First-principles data

neutral hydrolysis of the Si–C bond of the SiC or SiCO model cluster SiF3-CH2SiH3 in water (3 further explicit waters, in pure water, associative path) was studied in PBE0-D3(BJ)/SMD//B3LYP-D4 (remark: this method missed its lab check), where its Gibbs energy of the reactant complex relative to the separated reactants (25 °C) equals 19.5 kJ/mol, its Gibbs energy of the first transition state relative to the separated reactants (Si-O forms, 25 °C) equals 35.9 kJ/mol, its Gibbs energy of the first intermediate relative to the separated reactants (adduct, 25 °C) equals 23.1 kJ/mol, its Gibbs energy of the second transition state relative to the separated reactants (H transfer, 25 °C) equals 26.2 kJ/mol, its Gibbs energy of the second intermediate relative to the separated reactants (adduct, 25 °C) equals 21.9 kJ/mol and its Gibbs energy of the third transition state relative to the separated reactants (Si-C breaks and H transfer, 25 °C) equals 146.0 kJ/mol.